DFT results

Al6P2NAs3 in P31m, Sn substituting for Al (site 1 of 3), 1 in 18; r2SCAN meta-GGA; ΔE_sub: 2.67 eV
HfSeS in P3m1, trigonal, aluminum replacing hafnium (Al_Hf) (site 1 of 2), 1 in 8; vdW-DF-cx (remark: doubtful: it includes the strain energy of another functional's geometry); ΔE_sub: 2.69 eV